NiP (Pbca), (001) surface by PET-MAD, on structures that it relaxed and DFT didn't (remark: on (001), next to P) => MLIP energy of adjacent coadsorbed H2 fragments (MLIP-relaxed structures) -0.44 eV